DFT results

Within vdW-DF-cx, 1T-TiSe2 in P-3m1, No. 164 (-1% biaxial strain in the (0001) plane) is found to have a lowest optical phonon at the zone centre (negative if imaginary) of 140.5 cm⁻¹.
Within GGA-PBEsol, PbPtSi in F-43m, No. 216 is found to have a lowest optical phonon at the zone centre (negative if imaginary) of 133.1 cm⁻¹.
Within SevenNet-0 (machine-learned potential), a sheet of BO2N is found to have a lowest optical phonon at the zone centre (negative if imaginary) of -595.1 cm⁻¹.
In2Sc3N5 in I4/mmm, No. 139 (+1.5% biaxial strain in the (001) plane) was studied in PET-MAD-S 1.6 (machine-learned potential), where its lowest optical phonon at the zone centre (negative if imaginary) equals 112.4 cm⁻¹.
Within r²SCAN, D022 Al3Ti in I4/mmm, No. 139 is found to have a lowest optical phonon at the zone centre (negative if imaginary) of 206.4 cm⁻¹.
Sc2CdO4 in Fd-3m, No. 227 was studied in SevenNet-0+D3(BJ) (machine-learned potential), where its lowest optical phonon at the zone centre (negative if imaginary) equals 117.1 cm⁻¹.
Tl3AsS3 in R3m, No. 160 (+2% biaxial strain in the (11-20) plane, other dimensions held) was studied in GGA-PBEsol, where its lowest optical phonon at the zone centre (negative if imaginary) equals 22.77 cm⁻¹.
Within GFN1-xTB (tight binding), C in Fd-3m, No. 227 (+3% biaxial strain in the (001) plane, other dimensions held) is found to have a lowest optical phonon at the zone centre (negative if imaginary) of 1239 cm⁻¹.
In5N4As in R3m, No. 160 was studied in PET-MAD-S 1.6 (machine-learned potential), where its lowest optical phonon at the zone centre (negative if imaginary) equals 36.96 cm⁻¹.
Ru2B3 in P6_3/mmc, No. 194 (+0.5% biaxial strain in the (0001) plane) was studied in PET-MAD-S 1.6 (machine-learned potential), where its lowest optical phonon at the zone centre (negative if imaginary) equals 106.5 cm⁻¹.
Within SevenNet-0 (machine-learned potential), NiCo2VSi2 in Pmc2_1, No. 26 is found to have a lowest optical phonon at the zone centre (negative if imaginary) of 93.71 cm⁻¹.
Within SevenNet-l3i5 (machine-learned potential), ScTaO4 in Cmc21 is found to have a lowest optical phonon at the zone centre (negative if imaginary) of 28.29 cm⁻¹.